Calculated properties

ordered Ge2.5Si1.5C3 (Cm), +2% biaxial strain in the (001) plane by DFT-PBEsol (remark: doubtful: two programs disagree under PBEsol) → energy relative to the unstrained cell 8.173 meV/atom